Computed values

AlInPd2 in P4/mmm | vdW-DF-cx | volume per atom 16.0 A^3/atom
BaAs2N in C2/m | r2SCAN | volume per atom 23.3 A^3/atom
Ir2AuZn3 in Cmmm | HISS | volume per atom 14.0 A^3/atom
GaInZnSe4 in I-4 | MACE-MPA-0 (machine-learned potential) | volume per atom 26.9 A^3/atom
VWC2 in Pmm2 | r2SCAN-L | volume per atom 10.0 A^3/atom
NiAuAg2 in R3m | PBEsol | volume per atom 15.2 A^3/atom
Sn2Ru2LaCa in P4mm | mBEEF | volume per atom 24.4 A^3/atom
CaO2 in Pna2_1, -1% equibiaxial strain in (001) | vdW-DF-cx | volume per atom 12.2 A^3/atom